Q: What does WC give for AlBP2 (P-4m2, no. 115) (remark: doubtful: it includes the strain energy of another functional's geometry)?
A: The energy of mixing from BP and AlP in the F-43m structure is 260.4 meV/atom.

Q: What does PBE give for AlB3P4 (P-43m, no. 215) (remark: doubtful: it includes the strain energy of another functional's geometry)?
A: The energy of mixing from BP and AlP in the F-43m structure is 257.1 meV/atom.